First-principles data

Task: estimate the PBEsol result for MnCo2InN (space group P4/mmm) (-0.8% uniaxial strain along [001]).
Answer: volume 11.1 Å³ per atom

Task: estimate the PET-MAD-S 1.6 (machine-learned potential) result for In4NP2Sb (space group Pmm2, #25).
Answer: lowest optical phonon at the zone centre (negative if imaginary) 40.76 cm⁻¹

Q: What does OFR2 give for NbMoGa6 (space group P4/mmm, #123) (cell parameters taken from NbMoAl6)?
A: The net magnetic moment is 0.10 μB per atom.

Q: What does HSE06 give for Cs3MoO3Br3 (space group R3, #146) (remark: doubtful)?
A: The mean electron effective mass is 3.43 electron masses.

Q: What does r2SCAN give for BaNiS3 (space group P63/mmc, #194)?
A: The density of states within about 0.2 eV of the Fermi level is 0.195 states/eV per atom.

Task: estimate the PBEsol0 result for Li2AgAuP4 (space group P1, #1).
Answer: volume 17.2 Å³ per atom

Q: What does HSE06 give for AuAlSnSe4 (space group I-4)?
A: The volume is 26.8 Å³ per atom.

Q: What does LDA give for TaW2 (space group Fd-3m, #227)?
A: The bulk modulus is 288 GPa.

Task: estimate the r2SCAN result for HfVF6 (space group Fm-3m, #225).
Answer: Poisson's ratio (Hill average) 0.318

Task: estimate the SevenNet-l3i5 (machine-learned potential) result for Sr6ZnAl (space group Cmmm, #65).
Answer: shear modulus (Hill average) 10.88 GPa, Young's modulus (Hill average) 27.21 GPa, Poisson's ratio (Hill average) 0.250, longitudinal speed of sound in a polycrystal 3.317 km/s, transverse speed of sound in a polycrystal 1.916 km/s and elastic Debye temperature 180.4 K

Q: What does r2SCAN give for L12 Fe3Ga (-1.5% [111] uniaxial strain)?
A: The net magnetic moment is 1.81 μB per atom.

Q: What does PBEsol give for Ga2Al4P5As (space group Cm, #8)?
A: The formation energy is -0.49 eV per atom.

Q: What does SevenNet-l3i5 (machine-learned potential) give for Sc2Cr2CSi2 (space group C2/m) (+2% uniaxial strain along [001]) (remark: doubtful: it relaxed to a cell whose proportions differ from the given one's by over 8%)?
A: The energy relative to the unstrained cell is 1.892 meV/atom and the uniaxial stress, positive in tension is 2.205 GPa.

Task: estimate the vdW-DF2 result for ordered ZnSe0.2Te0.8 (space group I-4m2, #119).
Answer: volume 30.0 Å³ per atom

Task: estimate the HSE06+D3 result for Xe (space group Im-3m, #229) (under 2 GPa).
Answer: lattice constant a 4.628 Å, density 4.399 g/cm³, mean distance to the nearest neighbour 4.008 Å and mean distance from the Xe site to its 8 nearest neighbours 4.008 Å
Measurements on Xe (fcc, Fm-3m) at ambient pressure find a density of 3.78 g/cm³ (4 K).

Q: What does SevenNet-l3i5 (machine-learned potential) give for TiCo6Ge5 (space group Cmmm, #65) (remark: doubtful: it relaxed to a cell whose proportions differ from the given one's by over 8%)?
A: The bulk modulus is 194 GPa.